First-principles data

| compound | symmetry | system | functional | remark | ΔEf [eV atom⁻¹] | experimental value |
|---|---|---|---|---|---|---|
| CoAl4O7 | C2/c | - | PBE+U | - | -3.05 | - |
| CdZn6Se2Te5 | R3m | - | MACE-MPA-0 (machine-learned potential) | - | -0.53 | - |
| AgCoCuBi | P3m1 | - | RPBE | doubtful: it includes the strain energy of another functional's geometry | 0.57 | - |
| CaSrAl7Ge | P4mm | - | GGA-PBE | - | -0.23 | - |
| Sc4Y3N7 | C2/m | - | GGA-PBEsol | - | -1.92 | - |
| anti-Ruddlesden-Popper Sr4Sb2O | - | - | GGA-PBE | - | -1.57 | - |
| Mg3Cd2Zn3Se8 | Cmm2 | - | r²SCAN | - | -1.05 | - |
| MgCuF4 | Cmmm | - | SevenNet-l3i5 (machine-learned potential) | - | -2.53 | - |
| CaBaSn2O6 | P4/mmm | - | SevenNet-l3i5+D3(BJ) (machine-learned potential) | - | -2.25 | - |
| strontium titanate | P6_3/mmc | - | MACE-MPA-0 (machine-learned potential) | - | -3.25 | SrTiO3 (Pm-3m): formation enthalpy -1672.4 kJ/mol, or -3.4666 eV/atom (298 K) |
| ordered GeS0.5Se0.5 | Pmn2_1 | - | LDA | - | -0.38 | - |
| LuNbO4 | P-4m2 | - | SevenNet-l3i5 (machine-learned potential) | - | -2.92 | - |
| TlInSSe | R3m | - | GGA-PBE | - | -0.58 | - |
| Co2NiSi6 | P-3m1 | - | GGA-PBEsol | - | -0.57 | - |
| SrTi2HfO6 | P4/mmm | - | GGA-PBE | - | -2.71 | - |
| WReTe4 | - | 2D sheet | r²SCAN | doubtful: it includes the strain energy of another functional's geometry | 0.01 | - |